[PBEsol] WCd₂MgO₆ (R3) (remark: without LO-TO splitting): ω_max(Γ) = 798 1/cm
[PET-OMat-S (machine-learned potential)] CaZnGa6 (P4/mmm) (remark: without LO-TO splitting): ω_max(Γ) = 194 1/cm
[PBEsol] Tl₂AgRbBrCl₃ (Pm), with the lattice vectors of RbKTl₂BrCl₃ (remark: without LO-TO splitting): ω_max(Γ) = 224 1/cm
[PET-OMAD-S (machine-learned potential)] Ga2AlBi3 (Pmm2) (remark: without LO-TO splitting): ω_max(Γ) = 280 1/cm
[PBEsol] Nb2O5 (C2/m), +1.6% uniaxial strain along [100], other dimensions held (remark: without LO-TO splitting): ω_max(Γ) = 935 1/cm; vs experiment: unstrained Nb2O5 (N, C2/m): highest zone-centre phonon = 995 cm⁻¹ (298 K)
[PET-OMAD-S (machine-learned potential)] CdBeSi₂As₄ (I-4), under uniaxial strain of -2.25% in the [001] direction, other dimensions fixed (remark: without LO-TO splitting): ω_max(Γ) = 500 1/cm
[rigid-ion Morse (force field)] Ba2Sn3O8 (C2/m), +1.5% biaxial strain in the (001) plane (remark: without LO-TO splitting): ω_max(Γ) = 732 1/cm
[SOGGA11] SrMgIn2 (Fm-3m) (remark: without LO-TO splitting): ω_max(Γ) = 128 1/cm
[PET-OMat-S (machine-learned potential)] FeCa₂O₃ (P-3m1) (remark: without LO-TO splitting): ω_max(Γ) = 493 1/cm
[PBEsol] Al₅RhLa (P4/mmm) (remark: without LO-TO splitting): ω_max(Γ) = 354 1/cm
[PET-OMat-S (machine-learned potential)] Eu2Rh4AsP3 (Amm2) (remark: without LO-TO splitting): ω_max(Γ) = 323 1/cm
[PET-MAD-S 1.6 (machine-learned potential)] gamma-WO₃, [010] axis strained uniaxially by +1% (remark: without LO-TO splitting): ω_max(Γ) = 1029 1/cm
[PBEsol] AuPdTi (I4mm), (110) in-plane biaxial strain of -0.5% (remark: without LO-TO splitting): ω_max(Γ) = 222 1/cm
[PET-MAD-S 1.6 (machine-learned potential)] Sr₃N₂ (C2/m) (remark: without LO-TO splitting): ω_max(Γ) = 474 1/cm
[PBEsol] Al₂Ag₄TiHf (P-6m2) (remark: without LO-TO splitting): ω_max(Γ) = 300 1/cm
[MACE-MPA-0 (machine-learned potential)] NiPtY (Imma) (remark: without LO-TO splitting): ω_max(Γ) = 232 1/cm